When PdPt2Se3 (P42/mbc) is calculated with HSE06, the theoretical minimum vertical gap between the valence and conduction bands is 1.04 eV, the theoretical band-gap energy (incl. SOC) is 0.92 eV, the volumetric mass density is 10.24 g/cm3 and the energy relative to competing phases is 18 meV/atom.